RPBE ΔSCF on r2SCAN+rVV10 geometries gives a surface Ru atom (bonded to 6 Al and 4 Ru, and to Cl of the adsorbate; 0.2 Å above the adsorbate-free surface's top heavy atom; one of 4 alike) beside intact adsorbed TaCl5 on pristine RuAl(110) (surface coverage 1.00 nm⁻²) (remark: its lab check passed, but had no case like this; at best metastable, as a reacted form is lower) a Ru 3d5/2 CLS relative to the substrate component of 0.25 eV.